Computed values

TaB2 (space group P6/mmm, #191), V_Ta–F complex, 1 B neighboring F, with off-lattice displacement of host B
functional: r2SCAN+rVV10 on rescaled r2SCAN geometries
remark: not checked against measurements; the real crystal is probably full of vacancies, unlike this ideal one
interstitial F–vacancy binding energy without zero-point correction (positive = attractive): 3.70 eV
F–vacancy binding energy (relative to interstitial F, positive for attraction, with r2SCAN ZPE correction): 3.68 eV